Simulation summary

Compound  Symmetry  Case  Theory  V/N [Å3/atom]
BiSbSe3  Cc  (100) in-plane biaxial strain of +2%  r2SCAN  31.7